Computed values

1. MnTeMoO₆, N-on-O substitution (3-fold site) in a sheet, 1 in 24: HSE03 (remark: not the ground state; doubtful) calculated maximum bandgap in the neighbourhood of the Fermi energy 1.069 eV
2. Ga2AlAs3 in C2221, Si substituting for Ga (site 1 of 2), 1 in 8: vdW-DF2 calculated maximum bandgap in the neighbourhood of the Fermi energy 0.686 eV, calculated energy of the lowest unoccupied state relative to the highest occupied state 0.000 eV